DFT results

formula & space group & theory & volume per atom [Å^3/atom] \\
\hline
TaAlSrO$_5$ & C2/c & hybrid DFT (HSE06) & 13 \\